Calculated properties

formula	space group	case	method	remark	result
HNMe2 adsorbed on bare amorphous InGaZnO4	-	coverage 0.86 per nm², intact	HSE06-D3//r2SCAN+rVV10	not checked against measurements; one small patch, and a learned potential made the glass	adsorption energy (negative if bound) -1.88 eV
N$_{2}$ interstitial in amorphous In-Ga oxide with a cation ratio of In:Ga = 1:5	-	vs. gas-phase N$_{2}$, Fermi level set to the CB edge, site by a void, relaxed structure for q = 0: N$_{2}$ molecule, zero metal coordination on each N	HSE06 (relaxed in HSE06)	a learned potential made the glass; not checked against measurements; without dispersion; one site in one model	formation energy (charge 0) 1.93 eV
a free-standing (001) film of 6 cation layers cut from tetragonal (P42/nmc) ZrO2	-	indexed on a 3.6 × 3.6 × 5.2 Å cell, with 1 × (O replaced by 2 Cl) on each face per 26 Å² cell	r2SCAN+rVV10	not checked against measurements; it may have no barrier to the lower form; only metastable	change from the bulk in the spacing between cation layers 1 and 2 (counted from the surface, mean of both faces) -3.0 %; change from the bulk in the spacing between cation layers 2 and 3 (counted from the surface, mean of both faces) 0.2 %; change from the bulk in the spacing between cation layers 3 and 4 (counted from the surface, mean of both faces) -0.6 %
gas-phase addition of NH$_{3}$ to MoO$_{2}$Cl$_{2}$ to form Mo(NH$_{2}$O)(OH)Cl$_{2}$	-	-	r2SCAN-D4//ωB97X-D3(BJ)	not checked against measurements	reaction enthalpy at 298 K 221.9 kJ/mol
silica	-	O PKA, 180-atom α-quartz-type supercell at 0 K, 20.6 eV transferred to a primary knock-on atom with 2 bonded Si neighbors, impulse tilted approx. 3° from [000$\bar{1}$] and 45° from the direction toward one of them, Si atom at forward distance 1.1 Å and perpendicular distance 1.2 Å, individual trajectory	r2SCAN molecular dynamics	-	potential energy over the perfect crystal's (at 2.9 fs) 2.71 eV; potential energy over the perfect crystal's (at 3.67 fs) 3.91 eV; potential energy over the perfect crystal's (at 6.14 fs) 5.30 eV; potential energy over the perfect crystal's (at 8.76 fs) 5.63 eV; potential energy over the perfect crystal's (at 12.53 fs) 8.41 eV; potential energy over the perfect crystal's (at 19.43 fs) 11.45 eV
Mo(110) (clean surface)	-	reaction Hf(NMe2)4 → C8H23HfN4* + H* (by C-H scission; Hf(NMe2)4 = tetrakis(dimethylamido)hafnium) at a full inhibitor layer of aniline (bound by aniline → C6H6N* + ½ H2; 2.6 per nm²), 1.54 nm² of surface per supercell	r2SCAN+rVV10	-	reacting C-H distance at the transition state 2.07 Å; reacting H-Mo distance at the transition state 1.89 Å; reacting C-Mo distance at the transition state 3.93 Å
zinc blende aluminum arsenide	F$\bar{4}$3m, no. 216	Be incorporated on the Al sublattice, q = -1, defect density 1×10²⁰ cm⁻³, without phonon-carrier scattering	r2SCAN + T-matrix and Boltzmann transport	this method missed its lab check on dopants that give free carriers	lattice thermal conductivity at 300 K (with only the defect's mass change) 88.4 W/(m K)
SiMe3(NMe2) adsorbed on bare AlN(10-10)	-	non-dissociative adsorption, θ = 1.08 nm⁻²	rev-vdW-DF2//r2SCAN+rVV10	not checked against measurements; at best metastable, as a reacted form is lower in r2SCAN+rVV10	adsorption energy (negative if bound) -1.73 eV
NiSi	Pnma	Li migration by the vacancy mechanism, on Si's site, paired with a vacancy of Si, axes b < a < c	PBEsol on r2SCAN geometries	not checked against measurements; activation energies built on it missed their lab check	migration barrier (along [010]) 1.15 eV; upper bound on the migration barrier (in all three dimensions) 1.63 eV; top of the highest hop in which the guest moves (above the lowest guest-vacancy pair) 0.39 eV
the aqueous cleavage of the Si-N bond of Si(CH3)(OH)2-NHSiH3 (a cluster model of SiCN) by OH⁻	-	3 further explicit waters, etchant at 1 mol/L, an alternative to the lowest path found, associative path	ωB97M-V/SMD//B3LYP-D4	this method missed its lab check; ωB97M-V's Si-N barriers are far below those from measured etch rates	Gibbs energy barrier at 25 °C (largest rise from the reactants or any minimum reached first) 69.1 kJ/mol
rhodium	Fm$\bar{3}$m, no. 225	Cr solute atom at an Rh lattice site, coherent TB on (111),	DFT-r2SCAN	this method missed its lab check	change in the fault energy per 1% of sites (estimated for a dilute random solution) -4.3 mJ/m²
gas-phase reaction ZnCl(acac) → Zn(acac) + Cl	-	acac: acetylacetonato	a collision-limit estimate on r2SCAN-D4//PBE0-D3(BJ)	not checked against measurements	log10 of an upper bound on the high-pressure rate constant in s⁻¹ (200 °C) -32.0; log10 of an upper bound on the high-pressure rate constant in s⁻¹ (300 °C) -23.5; log10 of an upper bound on the high-pressure rate constant in s⁻¹ (400 °C) -17.4
gas-phase reaction CrO2Cl2 + NH3 → CrO2Cl(NH2) + HCl	-	-	transition-state theory on ωB97M-V//PBE0-D3(BJ)	not checked against measurements; the barrier from the reactants' complex may be much higher	log10 of the rate per molecule in s⁻¹ under 100 Pa of the co-reactant (200 °C) -5.8; log10 of the rate per molecule in s⁻¹ under 100 Pa of the co-reactant (300 °C) -4.3; log10 of the rate per molecule in s⁻¹ under 100 Pa of the co-reactant (400 °C) -3.2
gaseous ZrCl3(OSiH3)⁻	-	doublet, anion of: trichloro(siloxo)zirconium	ωB97X-D3(BJ)	-	Hirshfeld charge on the Zr atom 0.43 e; Hirshfeld charge on each Cl atom -0.35 e; Hirshfeld charge on the siloxo ligand -0.38 e; Hirshfeld spin population on the Zr atom 0.84; Hirshfeld spin population on each Cl atom 0.04; Hirshfeld spin population on the siloxo ligand 0.04
Al(CH$_{3}$)$_{3}$ on Al-terminated Al$_{3}$Ta(110)	-	-	RPBE//rev-vdW-DF2	the same calculation in rev-vdW-DF2 missed its lab check; some starts fell apart, so it may be short-lived	adsorption energy (negative if bound) -0.26 eV; formation energy (against Al(s), CH4(g) and H2(g)) 1.84 eV
titanium nitride	Fm$\bar{3}$m, no. 225	isolated [111] wire in vacuum, 0.48 nm in diameter,, 14 atoms per unit cell, composition Ti$_{7}$N$_{7}$	RPBE on rescaled r2SCAN geometries	this method missed its lab check on elements' work functions	work function 3.13 eV